{"formula": "ordered In₀.₂₅Al₀.₇₅As", "sg": "P-43m, cubic", "case": "Ba-on-In substitution, alloy with an ordered atomic arrangement", "xc": "DD-RSH-CAM", "distance from the Ba atom to its nearest neighbour, As (charge +2) [Å]": 3.02, "displacement of the Ba atom from the lattice site (charge +2) [Å]": 0.90, "distance from the Ba atom to its nearest neighbour, As (charge +1) [Å]": 2.92, "displacement of the Ba atom from the lattice site (charge +1) [Å]": 0.87, "distance from the Ba atom to its nearest neighbour, As (charge 0) [Å]": 2.92, "displacement of the Ba atom from the lattice site (charge 0) [Å]": 0.73}